Simulation summary

DFT (r2SCAN) predicts that cleavage through a sheet of Cr on Ir sites in the (111) plane of Ir (space group Fm-3m) (3.91 Cr per nm² or 1 per 4 primitive cells of the plane, neutral cell, cut between atomic planes 2.22 Å apart) (remark: not checked against measurements; r2SCAN probably overstates the clean faces' magnetism) has a change in the rigid work of separation per Cr atom (from the pure crystal's) of 0.33 eV, a peak traction (in rigid separation) of 42.4 GPa and a relative change in the peak traction (from the pure crystal's) of -0.2 %.